According to MVS, a 2D sheet of FeCuO (space group P4/nmm) (2L) (remark: not the ground state) has an electronic density of states near the Fermi level (within about 0.2 eV) of 0.656 states/eV per atom, a near-EF spin polarization of -74.92 % and a maximum site-projected spin moment of 3.691 Bohr magnetons.

At the HSE06 level, SrMnZrN3 (space group P21/m) shows a net magnetization of 0.5 μB/atom.